DFT results

- hydroxylated β-Ga2O3(010), with 5.8 terminal OH and 5.8 bridging OH per nm², after adsorbing 5.8 HF per nm², 1.37 nm² cell: r2SCAN+rVV10 (remark: the starting surface has a lower form) number of cleaved back bonds in the supercell 0
- Si₀.₅Ge₀.₅(100) with 6.5 O atoms per nm² adsorbed onto its 2×1 phase of doubly Cl-occupied dimers (one Cl on each atom), A = 1.23 nm² per surface cell: r2SCAN+rVV10 (remark: a rebuilt layer, which a real surface needn't reach; one random arrangement of the alloy) number of cleaved back bonds in the supercell 21
- initially clean α-MoO₃(010) surface after adsorption of 5.4 HCl molecules per nm², A = 1.29 nm² per surface cell: r2SCAN+rVV10 (remark: a rebuilt layer, which a real surface needn't reach; the slab may be too thin) number of cleaved back bonds in the supercell 7
- I-covered ZrN(100) at a coverage of 9.5 I atoms/nm², starting from the clean surface, A = 0.84 nm² per surface cell: r2SCAN+rVV10 number of cleaved back bonds in the supercell 0